Computed values

* NiSi, (100) film, about 8 Å thick, with Al for the outermost Si: PBE mean nearest-neighbour distance 2.303 angstrom, vertical height h between the lowest and highest atoms 7.014 angstrom, separation between a replacement atom and the closest atom in the rest of the thin film 2.363 angstrom
* A-type Lu2O3 (P-3m1), (0001) slab, t_film = 5.8 Å: PBE mean nearest-neighbour distance 2.229 angstrom, film thickness (nucleus to nucleus) 4.188 angstrom, shortest interatomic distance 2.157 angstrom
* BaMg2P2 (P-3m1), (11-20) slab, t_film = 11.0 Å: PBE mean nearest-neighbour distance 2.703 angstrom, film thickness (nucleus to nucleus) 8.887 angstrom, shortest interatomic distance 2.530 angstrom
* Cr3S4-type FeTi2S4 (C2/m), (001) surface, 5.3 Å film: PBE mean nearest-neighbour distance 2.385 angstrom, film thickness (nucleus to nucleus) 3.166 angstrom, shortest interatomic distance 2.346 angstrom
* AgAuIn (F-43m), (110) slab, t_film = 11.3 Å: PBEsol mean nearest-neighbour distance 2.736 angstrom, film thickness (nucleus to nucleus) 9.040 angstrom, shortest interatomic distance 2.724 angstrom
* O4RuTi, (010)-oriented film, ~13 Å thick ({110} of the parent tetragonal lattice), outermost O replaced by Se: PBEsol mean nearest-neighbour distance 1.940 angstrom, vertical height h between the lowest and highest atoms 14.11 angstrom, separation between a replacement atom and the closest atom in the rest of the thin film 2.347 angstrom
* La, (0001)-oriented film, approximately 9 Å thick, with Ca on the outermost La sites: PBE mean nearest-neighbour distance 3.770 angstrom, vertical height h between the lowest and highest atoms 6.142 angstrom, separation between a replacement atom and the closest atom in the rest of the thin film 3.770 angstrom
* C3NbTa2 (C2/m), (100) slab, t_film = 6.7 Å: PBEsol mean nearest-neighbour distance 2.144 angstrom, film thickness (nucleus to nucleus) 4.585 angstrom, shortest interatomic distance 2.073 angstrom
* AsIn3PSb (Cm), (010) slab, t_film = 6.6 Å: r²SCAN mean nearest-neighbour distance 2.612 angstrom, film thickness (nucleus to nucleus) 5.142 angstrom, shortest interatomic distance 2.521 angstrom
* AlGa2In3S3Se3 (Cm), ultrathin sheet, 1L nanosheet: PBE+D3(BJ) mean nearest-neighbour distance 2.491 angstrom, vertical height h between the lowest and highest atoms 5.049 angstrom, unit cell dimension a 6.568 angstrom
* As3Nb4P (Cm), (010) slab, t_film = 8.5 Å: r²SCAN mean nearest-neighbour distance 2.521 angstrom, film thickness (nucleus to nucleus) 7.008 angstrom, shortest interatomic distance 2.404 angstrom
* GePd2Si (Pmn2_1), (100) slab, t_film = 3.5 Å: PBEsol mean nearest-neighbour distance 2.330 angstrom, film thickness (nucleus to nucleus) 2.382 angstrom, shortest interatomic distance 2.273 angstrom
* orthorhombic Ag2O4S (Fddd), (001) slab, t_film = 12.3 Å: PBE mean nearest-neighbour distance 1.721 angstrom, film thickness (nucleus to nucleus) 11.27 angstrom, shortest interatomic distance 1.487 angstrom
* corundum-type Ga2O3, (0001) slab, t_film = 6.7 Å: r²SCAN mean nearest-neighbour distance 1.865 angstrom, film thickness (nucleus to nucleus) 4.552 angstrom, shortest interatomic distance 1.779 angstrom
* GeSiTi, (001)-oriented film, slab thickness of about 9 Å, indexed in the ordered cell, Ge atoms nearest the surface replaced with C: PBEsol mean nearest-neighbour distance 2.060 angstrom, vertical height h between the lowest and highest atoms 7.480 angstrom, separation between a replacement atom and the closest atom in the rest of the thin film 1.855 angstrom
* AlAs2Ga2P (Imm2), (100) slab, t_film = 4.0 Å: PBE mean nearest-neighbour distance 2.361 angstrom, film thickness (nucleus to nucleus) 2.590 angstrom, shortest interatomic distance 2.308 angstrom